Computed values

compound & space group & functional & formation energy [eV per atom] \\
\hline
Cs₂F₄Zn & Cmcm, orthorhombic & r²SCAN & -2.77 \\
CrMg$_{2}$I$_{6}$ & C2/m & r2SCAN+rVV10 & -1.01 \\